{"formula": "KAl2Br7", "sg": "P21/c", "case": "(10-1) surface, ending in half a plane of Br over Br, half a plane of Br and AlBr, from the bulk band edges", "xc": "HSE06", "E_vac − E_CBM [eV]": 2.7}
{"formula": "YCuIn", "sg": "P-62m", "case": "(10-10) face, terminated by In over Cu and, on the other side, terminated by YCuIn over In", "xc": "r2SCAN", "avg. surface energy γs [J m-2]": 1.40, "average of the principal surface stresses (mean of both faces, tension positive) [N/m]": 0.9}
{"formula": "SrIrO4", "sg": "C2/c", "xc": "r2SCAN", "shortest Ir–O bond length [Å]": 1.85, "shortest Sr–O bond length [Å]": 2.47}
{"formula": "Na2BeSiO4", "sg": "P21/c", "case": "N on O's site, site 4e at 0.44 0.17 0.93", "xc": "r2SCAN with HSE06 band edges", "remark": "further charges may be stable", "spectral width of the emission at T = 300 K (e⁻ capture, initial q = 0) [eV]": 0.87}